Simulation summary

According to scalar-relativistic r2SCAN, an isolated neutral P–Ga atom pair (lowest electronic state found, spin-unrestricted) has a mean-square total spin ⟨S²⟩ at a distance of 1.8 Å of 2.01 and a mean-square total spin ⟨S²⟩ at a distance of 2 Å of 2.01. At the PBEsol on r2SCAN+rVV10 geometries level, a hexagonal wurtzite Al0.67Sc0.33N(0001) slab between the Ti-terminated (111) surfaces of two TiN electrodes shorted together (6 cation planes thick, ordered alloy with zigzag chains of the rarer cation, rock-salt TiN strained to fit the film, abrupt single-domain model) (remark: not checked against measurements; the electrode is strained by up to 5.6%; the film is so thin that its interfaces distort its middle; a band edge may be pinned at the Fermi level) shows an out-of-plane electric field E_film (negative if opposed to the polarization P) of 10.1 MV/cm. According to rev-vdW-DF2, MeSH adsorbed on Ir(111), with a quarter layer of O in fcc hollows (2×2) (coverage 0.98 per nm², intact) has a shortest bond from adsorbate S to surface Ir of 2.34 Å. At the DD-PBE0 on HSE06 geometries level, a nearest-neighbor C_O–C_O pair in beta-gallium oxide [C2/m] (charge -1, spin 1/2, on the O site with 3 Ga at a mean 1.87 Å and the O site with 3 Ga at a mean 1.87 Å, about C2h symmetry, nucleus: Ga with 5 O at 1.96 to 2.25 Å and 1 C at 1.99 Å, 1.99 Å from the atom with the most spin, mean of 2 alike) shows a C_Q(⁶⁹Ga) of -49.9 MHz and an atomic spin population (Voronoi partitioning) of 0.001 electrons.